When ZrO2 (zirconium dioxide) (Pca21) is calculated with WC, the calculated widest gap near the Fermi level is 3.735 eV and the calculated gap between filled and empty levels is 3.735 eV. When ZrO2 (phase not stated) is measured, the band gap is 5.8 eV. We ran rVV10 on Te on the As site (Te_As) (3-fold site) in As2Se3 (arsenic selenide) (C2/m) (8.33% Te) and found that its calculated widest gap near the Fermi level is 0.304 eV and its calculated gap between filled and empty levels is 0.000 eV. Experimentally, undoped As2Se3 (phase not stated) has an optical gap of 1.78 eV (single crystal, 298 K, photon energy where absorption coefficient is 100 cm-1). When ordered Hg0.75Zn0.25Te (R3m) is calculated with DFT-HSE06, the calculated widest gap near the Fermi level is 0.296 eV and the calculated gap between filled and empty levels is 0.296 eV. We ran DFT-r2SCAN on Nb on the Ti site (Nb_Ti) in TiSi5C6 (R3) (1 in 4) and found that its calculated widest gap near the Fermi level is 1.691 eV and its calculated gap between filled and empty levels is 0.000 eV.